* α-cristobalite SiO₂(101) with 4.9 Q³ silanols/nm², surface O atom (bonded to H and Si, and to B of the adsorbate; donating an H bond to O; level with the adsorbate-free surface's top heavy atom) beside intact adsorbed BF3, θ = 0.61 nm⁻²: PBEsol ΔSCF on r2SCAN+rVV10 geometries (remark: its lab check passed, but had no case like this) core-level O 1s binding energy (from the vacuum level of the adsorbate-free surface, calibrated to one measured line) 540.12 eV, core-level O 1s binding-energy shift (relative to the substrate's own line) 2.18 eV
* clean monoclinic HfO₂(1̄11) slab, surface O atom (bonded to 3 Hf, and to Hf of the adsorbate; 0.4 Å below the adsorbate-free surface's top heavy atom) beside intact adsorbed HfCl4, θ = 0.76 nm⁻²: PBEsol ΔSCF on r2SCAN+rVV10 geometries (remark: its lab check passed, but had no case like this; partly dissociated, with a bond stretched by over 18%) core-level O 1s binding energy (from the vacuum level of the adsorbate-free surface, calibrated to one measured line) 535.82 eV, core-level O 1s binding-energy shift (relative to the substrate's own line) 0.17 eV